Q: What does rVV10 give for a sheet of HfPtSe3Te in Cm (2 layers)?
A: The cleavage energy E<sub>cl</sub> is 0.41 J m⁻².

Q: What does DFT-HSE06 give for the (111) Y<sub>6</sub>In<sub>2</sub>N surface in Fm-3m (slab thickness = 11.1 Å)?
A: The work function Φ is 3.58 eV.

Task: estimate the DFT-r2SCAN result for the (11-20) ordered In<sub>0.5</sub>Ga<sub>0.5</sub>F<sub>3</sub> surface in R-3 (slab thickness = 5.2 Å).
Answer: mean nearest-neighbor separation 1.857 Å, z<sub>max</sub> − z<sub>min</sub> of the slab's atomic positions 5.324 Å and closest atom–atom distance 1.733 Å

Q: What does GAM give for a neutral V<sub>Al</sub> center in W<sub>5</sub>AlN<sub>6</sub> in P3m1 (calculated in a cell of 48 atoms)?
A: The N(E) within ~0.4 eV of E<sub>F</sub> is 0.555 states/eV per atom.

Q: What does HSE06+D3 give for SnPtS<sub>4</sub> in P2/m?
A: The mixing energy relative to SnS<sub>2</sub> and PtS<sub>2</sub> in the P-3m1 structure is -11.05 meV per atom.

Task: estimate the vdW-DF-C09 result for NaLiMnI<sub>2</sub>Br<sub>2</sub> in C2.
Answer: harmonic average of the effective mass of holes over crystal directions 2.365 m_e and highest spin moment of any atom 4.459 Bohr magnetons

Q: What does DFT-r2SCAN give for a neutral V<sub>C</sub> center in Zr<sub>5</sub>TaC<sub>2</sub>N<sub>4</sub> in P-6m2 (calculated in a cell of 48 atoms)?
A: The N(E) within ~0.4 eV of E<sub>F</sub> is 0.259 states/eV per atom.

Q: What does DFT-HSE06 give for an Y<sub>In</sub> center in a sheet of InCl<sub>3</sub> (substituted fraction x = 1/8)?
A: The valence band maximum below the vacuum level is 9.22 eV.